Computed values

Q: What does BLYP give for Au at the Ni position in Ir2CoNiAl4 (P4/mmm, tetragonal) (1 in 4) (remark: doubtful: it includes the strain energy of another functional's geometry)?
A: The energy of substitution is 1.1 eV.